Calculated properties

- Al$_9$GaIn$_2$N$_{12}$ (P31m): PET-MAD-S 1.6 (machine-learned potential) bulk modulus B 187 GPa